According to hybrid DFT (HSE06), In vacancy with 3 added H atoms near the amorphous HfO2/amorphous In3GaZn2O8 interface (3.2 Å into the amorphous In3GaZn2O8 from interface 1) (remark: one site in one model; includes a wider rearrangement of the stack; a broken-symmetry spin state; not checked against measurements) has an Eb (positive = bound) vs. 3 isolated interstitial H atoms 6.3 Å into a-In3GaZn2O8, EF at the VBM of a-In3GaZn2O8 of -2.06 eV.